First-principles data

Formula	Symmetry	Case	Theory	Remark	Result
ZrTi3O8	Cm	+3% biaxial strain in the (010) plane	rigid-ion Morse (force field)	-	energy relative to the unstrained cell 21.40 meV/atom; mean in-plane stress, positive in tension 8.519 GPa
Ti4ZrN5	C2/m	-3% axial strain along [010] at fixed cross-section	GFN1-xTB (tight binding)	-	energy relative to the unstrained cell 10.04 meV/atom; uniaxial stress, positive in tension -13.97 GPa
TeSe2	P4_32_12	(110) in-plane biaxial strain of +1%	PBE	-	energy relative to the unstrained cell 0.327 meV/atom; mean in-plane stress, positive in tension 0.353 GPa
PbCa3	Pm-3m	(110) in-plane biaxial strain of +2%	LDA	-	energy relative to the unstrained cell 5.712 meV/atom; mean in-plane stress, positive in tension 1.496 GPa
NiTi3Si4	Pm	+0.75% [001] uniaxial strain	MACE-MPA-0 (machine-learned potential)	-	energy relative to the unstrained cell 0.209 meV/atom; uniaxial stress, positive in tension 0.651 GPa
CdAg2	I4/mmm	(001) in-plane biaxial strain of -1.5%	vdW-DF-cx	doubtful	energy relative to the unstrained cell 2.825 meV/atom
AuCoZr4	I422	sheared by +2.4% between the [100] and [001] axes	EAM (force field)	-	energy relative to the unstrained cell 1.232 meV/atom; shear stress 0.807 GPa
BaSrTi2O6	Pmm2	+1.5% uniaxial strain along [100]	vdW-DF-cx	-	energy relative to the unstrained cell 2.196 meV/atom; uniaxial stress, positive in tension 3.768 GPa